First-principles data

Task: estimate the r2SCAN result for FeTiHf (Imma, #74).
Answer: quadrupole coupling size (Ti) 9.26 MHz, highest NQR line (Ti) 1.80 MHz, field gradient Vzz (Fe) -1.29 ×10²¹ V/m² and field gradient's asymmetry (Fe) 0.45

Q: What does r²SCAN+rVV10 give for C13H17BrCl2N2OPtS (P-1, #2)?
A: The quadrupole coupling size (S) is 13.7 MHz, the highest NQR line (S) is 7.25 MHz, the field gradient Vzz (Br) is 72.7 ×10²¹ V/m², the field gradient's asymmetry (Br) is 0.08, the quadrupole coupling size (Br) is 542 MHz and the highest NQR line (Br) is 271 MHz.

Q: What does r2SCAN give for BiMgCa2N (P4/mmm, #123)?
A: The quadrupole coupling size (Mg) is 23.5 MHz, the highest NQR line (Mg) is 7.04 MHz, the field gradient Vzz (Bi) is -37.7 ×10²¹ V/m², the field gradient's asymmetry (Bi) is 0.00, the quadrupole coupling size (Bi) is 385 MHz and the highest NQR line (Bi) is 64.2 MHz.

Task: estimate the r2SCAN result for BiPt4Pd2 (C2/m, #12).
Answer: quadrupole coupling size (Bi) 203 MHz and highest NQR line (Bi) 33.1 MHz

Q: What does r2SCAN give for BiSn3Au4Sr2 (P-4m2, #115)?
A: The quadrupole coupling size (Bi) is 311 MHz and the highest NQR line (Bi) is 51.8 MHz.

Task: estimate the r2SCAN result for GaMnHf2 (P4/mmm, #123).
Answer: quadrupole coupling size (Mn) 23.6 MHz, highest NQR line (Mn) 7.08 MHz, field gradient Vzz (Ga) -1.02 ×10²¹ V/m², field gradient's asymmetry (Ga) 0.00, quadrupole coupling size (Ga) 4.20 MHz and highest NQR line (Ga) 2.10 MHz

Q: What does r2SCAN give for KMg(NH)(NH2) (Pnma)?
A: The quadrupole coupling size (Mg) is 6.12 MHz and the highest NQR line (Mg) is 1.77 MHz.

Q: What does r²SCAN+rVV10 give for BaGeP (Pmma)?
A: The quadrupole coupling size (Ge) is 73.7 MHz, the highest NQR line (Ge) is 12.2 MHz, the field gradient Vzz (P) is 5.02 ×10²¹ V/m² and the field gradient's asymmetry (P) is 0.80.

Q: What does r²SCAN+rVV10 give for C13H23BrO (P21, #4)?
A: The quadrupole coupling size (Br) is 475 MHz and the highest NQR line (Br) is 237 MHz.

Q: What does r2SCAN give for stibiotantalite (TaSbO4)?
A: The quadrupole coupling size (Sb) is 448 MHz and the highest NQR line (Sb) is 133 MHz.

Q: What does r2SCAN give for Li3CuS2 (Ibam)?
A: The quadrupole coupling size (S) is 7.26 MHz and the highest NQR line (S) is 3.63 MHz.

Task: estimate the r2SCAN result for AlIn2Ag4Sr (R-3m, #166).
Answer: quadrupole coupling size (In) 114 MHz, highest NQR line (In) 18.9 MHz and field gradient Vzz (Al) 0.04 ×10²¹ V/m²

Task: estimate the r²SCAN+U result for LiBaVF6 (C2).
Answer: quadrupole coupling size (Ba) 47.0 MHz, highest NQR line (Ba) 23.5 MHz, field gradient Vzz (V) 7.55 ×10²¹ V/m², field gradient's asymmetry (V) 0.78, quadrupole coupling size (V) 9.49 MHz and highest NQR line (V) 1.90 MHz

Q: What does r2SCAN give for ZnNbTi2 (P4/mmm, #123)?
A: The quadrupole coupling size (Nb) is 37.0 MHz, the highest NQR line (Nb) is 6.17 MHz, the field gradient Vzz (Zn) is -4.94 ×10²¹ V/m², the field gradient's asymmetry (Zn) is 0.00, the quadrupole coupling size (Zn) is 14.6 MHz and the highest NQR line (Zn) is 4.37 MHz.

Q: What does r2SCAN give for VHfB3 (Cmcm, #63)?
A: The quadrupole coupling size (V) is 5.59 MHz and the highest NQR line (V) is 1.14 MHz.

Task: estimate the r2SCAN result for Os2CeLaP2O2 (P4mm, #99).
Answer: quadrupole coupling size (O) 0.524 MHz and highest NQR line (O) 0.157 MHz

Q: What does r2SCAN give for CrB-type niobium monoboride?
A: The quadrupole coupling size (B) is 0.268 MHz and the highest NQR line (B) is 0.154 MHz.

Task: estimate the r²SCAN+rVV10 result for La2ZnInSe5 (Cmc21).
Answer: quadrupole coupling size (In) 55.5 MHz and highest NQR line (In) 9.24 MHz

Task: estimate the r2SCAN result for Ir4EuB4 (P42/n, #86).
Answer: quadrupole coupling size (B) 1.37 MHz and highest NQR line (B) 0.733 MHz

Q: What does r2SCAN give for Al2Au4CuMg (R-3m, #166)?
A: The quadrupole coupling size (Cu) is 1.36 MHz, the highest NQR line (Cu) is 0.682 MHz, the field gradient Vzz (Al) is 0.12 ×10²¹ V/m², the field gradient's asymmetry (Al) is 0.00, the quadrupole coupling size (Al) is 0.412 MHz and the highest NQR line (Al) is 0.124 MHz.

Task: estimate the r²SCAN+rVV10 result for PdMnSb6 (C2/m, #12).
Answer: quadrupole coupling size (Pd) 16.3 MHz and highest NQR line (Pd) 4.86 MHz

Q: What does r2SCAN give for Pt3Zn3Ga (R-3m)?
A: The quadrupole coupling size (Ga) is 34.6 MHz and the highest NQR line (Ga) is 17.3 MHz.

Q: What does r²SCAN+rVV10 give for Hg2AsBr (Pmma)?
A: The quadrupole coupling size (Br) is 138 MHz and the highest NQR line (Br) is 69.8 MHz.

Task: estimate the r²SCAN+rVV10 result for UBiBa2S6 (C2/m, #12).
Answer: quadrupole coupling size (Bi) 23.0 MHz and highest NQR line (Bi) 3.72 MHz

Q: What does r2SCAN give for Re6Eu2S11 (R-3c, #167)?
A: The quadrupole coupling size (Re) is 456 MHz and the highest NQR line (Re) is 131 MHz.

Q: What does r2SCAN give for Cu2Ca6N (P21/c, #14)?
A: The quadrupole coupling size (N) is 0.246 MHz and the highest NQR line (N) is 0.234 MHz.

Q: What does r2SCAN give for BiIn2Pt8 (P4/mmm, #123)?
A: The quadrupole coupling size (Bi) is 116 MHz and the highest NQR line (Bi) is 19.3 MHz.

Q: What does r2SCAN give for Rb2CsF3 (Immm, #71)?
A: The quadrupole coupling size (Rb) is 4.55 MHz and the highest NQR line (Rb) is 2.55 MHz.

Task: estimate the r2SCAN result for barium zirconium borate (R-3, #148).
Answer: quadrupole coupling size (Zr) 2.48 MHz, highest NQR line (Zr) 0.744 MHz, field gradient Vzz (B) 2.71 ×10²¹ V/m², field gradient's asymmetry (B) 0.00, quadrupole coupling size (B) 2.66 MHz and highest NQR line (B) 1.33 MHz

Task: estimate the r2SCAN result for Al2ZnSiO6 (C2/c, #15).
Answer: quadrupole coupling size (Al) 9.02 MHz, highest NQR line (Al) 2.62 MHz, field gradient Vzz (Si) -2.32 ×10²¹ V/m² and field gradient's asymmetry (Si) 0.62

Task: estimate the r2SCAN result for Fe4SrNaAs4 (Cmmm, #65).
Answer: quadrupole coupling size (Sr) 14.1 MHz, highest NQR line (Sr) 2.33 MHz, field gradient Vzz (Fe) 3.00 ×10²¹ V/m² and field gradient's asymmetry (Fe) 0.89

Task: estimate the r2SCAN result for PdMgCsF6 (Imma, #74).
Answer: quadrupole coupling size (Mg) 10.5 MHz and highest NQR line (Mg) 3.13 MHz